Computed values

Task: estimate the r2SCAN+rVV10 result for PNO5 (P-1) (remark: the magnetic order is undecided).
Answer: maximum atomic magnetic moment μ_max 0.58 Bohr magnetons, J_s 0.07 T and min(E_non-FM) − E_FM 0.0 meV per magnetic atom

Task: estimate the r2SCAN+rVV10 result for Ni2TeS2 (P-1) (remark: the magnetic order is undecided).
Answer: maximum atomic magnetic moment μ_max 0.60 Bohr magnetons, J_s 0.04 T, abs((N_↑ − N_↓)/(N_↑ + N_↓)) at E_F 18 % and min(E_non-FM) − E_FM 2 meV per magnetic atom

Task: estimate the r2SCAN result for Nb6Mn6BeSi5 (P-62m).
Answer: maximum atomic magnetic moment μ_max 3.05 Bohr magnetons, J_s 0.00 T, abs((N_↑ − N_↓)/(N_↑ + N_↓)) at E_F 0.00 % and min(E_non-FM) − E_FM -20 meV per magnetic atom

Q: What does r2SCAN give for Co2VO6 (P-31m)?
A: The maximum atomic magnetic moment μ_max is 0.32 Bohr magnetons, the J_s is 0.15 T and the abs((N_↑ − N_↓)/(N_↑ + N_↓)) at E_F is 100 %.

Q: What does r2SCAN+U+rVV10 give for SnMo2O6 (P21/c) (remark: the magnetic order is undecided)?
A: The maximum atomic magnetic moment μ_max is 1.25 Bohr magnetons, the J_s is 0.44 T, the abs((N_↑ − N_↓)/(N_↑ + N_↓)) at E_F is 100 % and the min(E_non-FM) − E_FM is 0.0 meV per magnetic atom.

Task: estimate the r2SCAN+U result for vanadium dioxide(M).
Answer: maximum atomic magnetic moment μ_max 0.78 Bohr magnetons

Q: What does r2SCAN+U+rVV10 give for FeCrF7 (I4/m)?
A: The maximum atomic magnetic moment μ_max is 4.05 Bohr magnetons, the J_s is 0.00 T and the min(E_non-FM) − E_FM is -67 meV per magnetic atom.

Q: What does r2SCAN+U give for Y3NiO6 (P-1) (remark: the magnetic order is undecided)?
A: The maximum atomic magnetic moment μ_max is 1.09 Bohr magnetons, the J_s is 0.09 T and the min(E_non-FM) − E_FM is 1 meV per magnetic atom.

Task: estimate the r2SCAN result for Co4Pt5Sb (P4/m).
Answer: maximum atomic magnetic moment μ_max 2.16 Bohr magnetons, J_s 0.76 T, abs((N_↑ − N_↓)/(N_↑ + N_↓)) at E_F 47 % and min(E_non-FM) − E_FM 15 meV per magnetic atom

Task: estimate the r2SCAN+U+rVV10 result for Cr2SnO5 (P21/c).
Answer: maximum atomic magnetic moment μ_max 2.38 Bohr magnetons, J_s 0.00 T and min(E_non-FM) − E_FM -57 meV per magnetic atom

Q: What does PBEsol give for Nb3Mn3GeSiB (P-6)?
A: The maximum atomic magnetic moment μ_max is 0.87 Bohr magnetons, the J_s is 0.02 T, the abs((N_↑ − N_↓)/(N_↑ + N_↓)) at E_F is 18 % and the min(E_non-FM) − E_FM is -7 meV per magnetic atom.

Q: What does r2SCAN give for Cs4Fe2Mo2O11 (P2_1/m)?
A: The maximum atomic magnetic moment μ_max is 3.47 Bohr magnetons, the J_s is 0.00 T and the min(E_non-FM) − E_FM is -426 meV per magnetic atom.